First-principles data

r2SCAN run on Mn3Fe2Ge3 in P6_3/mcm finished: enthalpy of formation = -0.14 eV/atom
r2SCAN run on Nb3Ru3Ge2Si in P31m finished: enthalpy of formation = -0.56 eV/atom
r2SCAN run on Rh4Pt3 in Imm2 finished: enthalpy of formation = -0.02 eV/atom
r2SCAN run on CaCoIn4 in Cmcm finished: enthalpy of formation = -0.23 eV/atom
r2SCAN run on Sc6Ir5Al in Immm finished: enthalpy of formation = -1.02 eV/atom
r2SCAN+rVV10 run on ordered AgTe0.5S1.5 in Cmc2_1 finished: enthalpy of formation = -0.03 eV/atom
r2SCAN+rVV10 run on C18H11N3O2 in P1 finished: enthalpy of formation = 0.11 eV/atom
r2SCAN+rVV10 run on HgSiAsH in P3m1 finished: enthalpy of formation = 0.03 eV/atom
r2SCAN+rVV10 run on TeSe4 in Cc finished: enthalpy of formation = 0.11 eV/atom
r2SCAN run on Na4Tl3InO8 in R-3m finished: enthalpy of formation = -1.37 eV/atom
r2SCAN run on Ni6Zn5Al in P2/m finished: enthalpy of formation = -0.33 eV/atom
r2SCAN+rVV10 run on C28H30N4O4 in P-1 finished: enthalpy of formation = -0.16 eV/atom
r2SCAN+rVV10 run on RbHgScTe3 in Cmcm finished: enthalpy of formation = -1.02 eV/atom
r2SCAN run on Cs4CdU3O12 in Im-3m finished: enthalpy of formation = -2.76 eV/atom
r2SCAN+rVV10 run on C15H12CdN4O4 in P-1 finished: enthalpy of formation = -0.25 eV/atom
r2SCAN+U run on NiZrTeO6 in P-31c finished: enthalpy of formation = -1.95 eV/atom
r2SCAN+rVV10 run on Li2Pb2WO6 in P-3 finished: enthalpy of formation = -1.94 eV/atom
r2SCAN run on YRhBN in P4/nmm finished: enthalpy of formation = -1.29 eV/atom
r2SCAN run on YPd5Sn in P4/mmm finished: enthalpy of formation = -0.71 eV/atom
r2SCAN run on YZn2P2 in P-3m1 finished: enthalpy of formation = -0.79 eV/atom
r2SCAN run on Ni2SiP in Pmmn finished: enthalpy of formation = -0.42 eV/atom
r2SCAN+U run on CaCdUF8 in I-4m2 finished: enthalpy of formation = -3.62 eV/atom
r2SCAN+U run on TiO in Pm finished: enthalpy of formation = -2.56 eV/atom; vs observed: TiO (cubic, Fm-3m): formation enthalpy = -519.7 kJ/mol (298 K)
r2SCAN+rVV10 run on Fr2PbCl6 in Fm-3m finished: enthalpy of formation = -1.66 eV/atom